Computed values

| formula | symmetry | case | theory | remark | result |
|---|---|---|---|---|---|
| Cu3N (copper nitride) | Pm-3m | Ir_Cu, 1 out of 24 | optB86b-vdW | doubtful | total spin moment m_s of the cell 0.052 μB; maximum site-projected spin moment 0.026 μB |
| In5P3Sb2 | C2 | P_Sb^×, 40 atoms per supercell | mBEEF | - | computed widest band gap in the vicinity of the Fermi level 0.390 eV; computed HOMO-LUMO gap 0.390 eV |